First-principles data

* h-BN-like Al<sub>0.67</sub>Sc<sub>0.33</sub>N with 16.7% Y substitution on the cation sublattice, layers constrained to be planar, ε<sub>xx</sub> = ε<sub>yy</sub> = -1% referred to the wurtzite phase's (0001) plane, one SQS realization, Al<sub>24</sub>Sc<sub>16</sub>Y<sub>8</sub>N<sub>48</sub>: r2SCAN+rVV10 Bader charge of Al (average) 2.50 e, Bader charge of Sc (average) 1.86 e, Bader charge of Y (average) 1.94 e, Bader charge of N (average) -2.19 e
* rock-salt AlN co-doped with 6.25 at.% Mg and 2.08 at.% W (cation basis), fully relaxed Al<sub>44</sub>Mg<sub>3</sub>WN<sub>48</sub> supercell, one special quasi-random structure: r2SCAN+rVV10 Bader charge of Al (average) 2.54 e, Bader charge of Mg (average) 1.72 e, Bader charge of W (average) 2.67 e, Bader charge of N (average) -2.49 e
* vacancy-compensated Al-doped HfO<sub>2</sub> in the antipolar Pbca structure, 12.5% Al on cation sites, 3.12% V_O on O sites, ε<sub>xx</sub> = ε<sub>yy</sub> = 0% referred to the polar phase's (111) plane, this phase's own lowest-energy orientation, one SQS realization, Hf<sub>28</sub>Al<sub>4</sub>O<sub>62</sub>: r2SCAN+rVV10 Bader charge of Al (average) 2.59 e, Bader charge of Hf (average) 2.72 e, Bader charge of O (average) -1.40 e
* rock salt AlN with Be on 16.7% of the cation sites and Zr on 16.7% of the cation sites, stress-free, one quasi-random Al32Be8Zr8N48 cell: r2SCAN+rVV10 Bader charge of Al (average) 2.53 e, Bader charge of Zr (average) 2.36 e, Bader charge of Be (average) 1.74 e, Bader charge of N (average) -2.37 e
* rock-salt AlN co-doped with 12.5 at.% Li and 12.5 at.% V (cation basis), fully relaxed Al<sub>36</sub>Li<sub>6</sub>V<sub>6</sub>N<sub>48</sub> supercell, one special quasi-random structure: r2SCAN+rVV10 Bader charge of Al (average) 2.54 e, Bader charge of V (average) 2.03 e, Bader charge of Li (average) 0.88 e, Bader charge of N (average) -2.27 e
* layered hexagonal (held flat) AlN with Si on 2.08% of the cation sites and C on 2.08% of the anion sites, stress-free, one quasi-random Al47SiCN47 cell: r2SCAN+rVV10 Bader charge of Al (average) 2.53 e, Bader charge of Si (average) 3.09 e, Bader charge of N (average) -2.53 e, Bader charge of C (average) -3.13 e
* Mg-Zr co-doped h-BN-like AlN (16.7% Mg, 16.7% Zr of cation sites), constrained to be planar, ε<sub>xx</sub> = ε<sub>yy</sub> = +2% referred to the wurtzite phase's (0001) plane, one SQS realization, Al<sub>32</sub>Mg<sub>8</sub>Zr<sub>8</sub>N<sub>48</sub>: r2SCAN+rVV10 Bader charge of Al (average) 2.52 e, Bader charge of Mg (average) 1.70 e, Bader charge of Zr (average) 2.29 e, Bader charge of N (average) -2.34 e
* layered hexagonal (held flat) AlN with Hf on 6.25% of the cation sites and compensating vacancies on 2.08% of the cation sites, clamped to the wurtzite phase's (0001) plane at -3% biaxial strain, one quasi-random Al44Hf3N48 cell: r2SCAN+rVV10 Bader charge of Al (average) 2.52 e, Bader charge of Hf (average) 2.33 e, Bader charge of N (average) -2.46 e
* layered hexagonal (held flat) AlN with In on 16.7% of the cation sites and Gd on 16.7% of the cation sites, stress-free, one quasi-random Al32In8Gd8N48 cell: r2SCAN+rVV10 Bader charge of Al (average) 2.50 e, Bader charge of In (average) 1.57 e, Bader charge of Gd (average) 1.87 e, Bader charge of N (average) -2.24 e
* Ga-Gd codoped zincblende AlN with 16.7% and 16.7% of the cations replaced, respectively, fully relaxed Al<sub>32</sub>Ga<sub>8</sub>Gd<sub>8</sub>N<sub>48</sub> supercell, one special quasi-random structure: r2SCAN+rVV10 Bader charge of Al (average) 2.48 e, Bader charge of Gd (average) 1.85 e, Bader charge of Ga (average) 1.59 e, Bader charge of N (average) -2.23 e
* nonpolar orthorhombic Pbcn Hf<sub>0.5</sub>Zr<sub>0.5</sub>O<sub>2</sub> co-doped with 6.25% Al on the cation sublattice and 3.12% F on the anion sublattice, fully relaxed Hf<sub>15</sub>Zr<sub>15</sub>Al<sub>2</sub>O<sub>62</sub>F<sub>2</sub> supercell, one special quasi-random structure: r2SCAN+rVV10 Bader charge of Al (average) 2.61 e, Bader charge of Hf (average) 2.73 e, Bader charge of Zr (average) 2.70 e, Bader charge of O (average) -1.37 e, Bader charge of F (average) -0.86 e
* zinc blende Al0.67Sc0.33N with Hf on 4.17% of the cation sites and C on 4.17% of the anion sites, stress-free, one quasi-random Al30Sc16Hf2C2N46 cell: r2SCAN+rVV10 Bader charge of Al (average) 2.47 e, Bader charge of Sc (average) 1.87 e, Bader charge of Hf (average) 2.22 e, Bader charge of N (average) -2.24 e, Bader charge of C (average) -2.84 e